Simulation summary

heavily arsenic-doped SnO$_{2}$ (P42/mnm) with 2.08% tin-site substitution (5.7×10²⁰ cm⁻³), without spin-orbit coupling, periodic arrangement of neutral dopant atoms, undoped bulk r2SCAN cell dimensions | TASK on r²SCAN geometries (remark: not checked against measurements) | dopant-induced shift of the lowest CBM sublevel: -0.215 eV | spectral weight of the lowest sublevel of the split CBM: 91 % | doping-induced shift of the second-lowest level of the split conduction band edge: 1.518 eV | Bloch spectral weight of the next-to-lowest level of the split CB edge: 7 %
S-doped AlSb (F-43m, 5.4×10²⁰ cm⁻³, 3.12% of Sb sites substituted), periodically arranged neutral impurities, cell dimensions from r2SCAN+rVV10 for the undoped crystal, no spin-orbit interaction | HSE06 on r²SCAN geometries (remark: not checked against measurements; its carriers are neither clearly free nor bound; the conduction band edge is ill-defined) | dopant-induced shift of the lowest CBM sublevel: -0.211 eV | spectral weight of the lowest sublevel of the split CBM: 27 % | doping-induced shift of the second-lowest level of the split conduction band edge: 0.034 eV | Bloch spectral weight of the next-to-lowest level of the split CB edge: 70 %
2H-CdSe (P6₃mc) doped with Ga at 6.25% of the Cd sites (1.1×10²¹ Ga per cm³), periodically arranged neutral impurities, cell dimensions from r2SCAN+rVV10 for the undoped crystal, no spin-orbit interaction | HSE06 on r²SCAN geometries (remark: not checked against measurements) | dopant-induced shift of the lowest CBM sublevel: -0.433 eV | spectral weight of the lowest sublevel of the split CBM: 80 % | doping-induced shift of the second-lowest level of the split conduction band edge: 0.711 eV | Bloch spectral weight of the next-to-lowest level of the split CB edge: 18 %
V-doped 4H-SiC (P6₃mc, 1.56% of Si sites substituted, 7.6×10²⁰ cm⁻³), charge-neutral periodic doping, quasicubic site bonded to 4 carbon atoms, cell fixed to the undoped r2SCAN lattice, dopant site symmetry m, no spin-orbit interaction | LAK on r²SCAN geometries (remark: not checked against measurements; another form is close in energy, and other methods may prefer it) | energy shift of the lowest minority-spin split CBM level relative to the undoped host: -0.133 eV | spectral weight carried by the lowest level split from the bottom of the conduction band, for minority spin: 36 % | shift due to doping of the second-lowest minority-spin level arising from the splitting of the conduction band minimum (CBM): -0.027 eV | spectral weight of the second-lowest minority-spin level derived from the conduction-band edge: 29 % | minority-spin doping-induced shift of the third-lowest split conduction band edge level: 0.043 eV | percentage spectral weight of the third-lowest split CBM level, minority-spin channel: 13 %